First-principles data

compound; symmetry; case; theory; remark; result; measured
trigonal CoPd4Ni3(11-20); #156; 5.3 Å thick; hybrid DFT (HSE06); -; calculated band gap 0.00 eV; -
monoclinic KLiMgO2; #12; -; DFT (PBEsol); -; "shear modulus (Hill average) 30.22 GPa; Young's modulus (Hill average) 77.42 GPa; Poisson's ratio (Hill average) 0.281; longitudinal speed of sound in a polycrystal 6.139 km/s; transverse speed of sound in a polycrystal 3.387 km/s"; -
rhombohedral Sn3PtS8; #166; neutral S antisite on the Sn site, simulation box of 24 atoms; r²SCAN+D3(BJ); -; "mean outward shift of the defect site's first shell of neighbours -0.083 Å; largest shift of a host atom 0.103 Å"; -
tetragonal SrCuMnGe2; #119; -; DFT (PBEsol); -; energy of formation -0.33 eV per atom; -
cubic MnRh; #221; Ni-for-Rh substitution, substituted fraction x = 1/16; DFT (PBEsol); -; "lattice constant a 2.983 Å; mean distance from the doped site to its 8 nearest neighbours 2.559 Å; change in volume per atom -0.447 %"; -
monoclinic Pt3In; #12; neutral Pt vacancy (site 1 of 3), simulation box of 32 atoms; hybrid DFT (HSE06); -; density of states within about 0.4 eV of the Fermi level 0.390 states/eV per atom; -
rhombohedral K4CdBi2(11-20); #166; 15.2 Å thick; PET-MAD-S 1.6 (machine-learned potential); -; surface energy 0.28 J/m²; -
CaAu4Cd2; I4/mmm; (100) surface, 7.1 Å film; HSE12; doubtful; density of states within about 0.2 eV of the Fermi level 0.274 states/eV per atom; -
monoclinic RuPSe(010); #14; 8.9 Å thick; DFT (PBEsol); -; work function 4.76 eV; -
Ti2Ag; I4/mmm; Ta substituting for Ag, 1 in 9; SCAN+rVV10; doubtful: it includes the strain energy of another functional's geometry; substitution energy 1.06 eV; -
hexagonal CsMnBr3; #194; -; DFT (r2SCAN); not the ground state; "lattice constant a 7.686 Å; lattice constant c 6.522 Å; density 4.256 g/cm³; mean distance to the nearest neighbour 2.921 Å; mean distance from Cs to its 12 nearest neighbours 3.917 Å"; a = 7.618 Å (CsNiCl3 type), density 4.3 g/cm³ (CsNiCl3 type, 298 K, pycnometry)
damiaoite (PtIn2); -; Ga-for-In substitution, substituted fraction x = 1/16; DFT (LDA); doubtful: it includes the strain energy of another functional's geometry; substitution energy 0.10 eV; -
L12 NbRu3; -; -; DFT (PBEsol); -; density of states within about 0.4 eV of the Fermi level 1.098 states/eV per atom; -
orthorhombic Ba2CuO3(100); #71; 7.5 Å thick; hybrid DFT (HSE06); -; density of states within about 0.2 eV of the Fermi level 0.216 states/eV per atom; -
orthorhombic SrAl; #63; neutral Al antisite on the Sr site, Al-rich limit, 32-atom supercell; PET-MAD-S 1.6 (machine-learned potential); -; defect formation energy 0.12 eV; -
Co2Ni2Cu; P-3m1; (10-10) surface, 4.3 Å film; PBEsol+SOC; -; "density of states within about 0.2 eV of the Fermi level 1.290 states/eV per atom; largest spin moment on one atom 1.882 μB; largest orbital moment on one atom, in size 0.113 μB"; -
orthorhombic Sc5Si2Te2(001); #64; 10.8 Å thick; hybrid DFT (HSE06); -; calculated band gap 0.00 eV; -
Pb2MoO5; C2/m; H substituting for O (site 3 of 4), 1 in 20; DFT (LDA); doubtful: differences from other cells or methods may come from unequal k-meshes, smearings or other settings; largest spin moment on one atom 0.745 μB; -
monoclinic CaIrB(100); #12; 10.5 Å thick; hybrid DFT (HSE06); -; work function 4.05 eV; -
orthorhombic Mg2La4HgSn; #47; -; DFT (r2SCAN); -; volume 30.8 Å³ per atom; -
orthorhombic Ba5Sb4; #64; -; DFT (PBEsol); -; volume 39.5 Å³ per atom; -
monoclinic Mg5RhHg; #12; -; hybrid DFT (HSE06); -; calculated band gap 0.00 eV; -
orthorhombic YScPd; #62; Au-for-Pd substitution, substituted fraction x = 1/8; HISS; -; density of states within about 0.4 eV of the Fermi level 0.801 states/eV per atom; -
thortveitite (Sc2Si2O7); C2/m; Nb substituting for Sc, 1 in 6; RS-DDH; -; "calculated widest gap near the Fermi level 3.598 eV; calculated gap between filled and empty levels 3.248 eV; net spin moment of the cell 2 μB; largest spin moment on one atom 1.219 μB"; -